DFT results

Within LAK on r2SCAN geometries, a Zn atom (bonded to 4 O; 3.29 Å from the defect) at interstitial H (charge +1; as a hydroxyl; nearest metals Ga at 2.3 Å, In at 2.8 Å, In at 2.9 Å, In at 3.2 Å and In at 3.3 Å) in a-InGaZnO4 (low density, 5.53 g/cc) (remark: such values missed their lab check; a learned potential made the glass) is found to have an electric quadrupole interaction constant C_Q(⁶⁷Zn) of -23.2 MHz.